With TM, we obtain for As2Te5 in C2/m a density of states within about 0.2 eV of the Fermi level of 0.111 states/eV per atom.

With DFT (PBEsol), we obtain for PdNiSi2 in Pmc2_1 a formation energy of -0.60 eV per atom.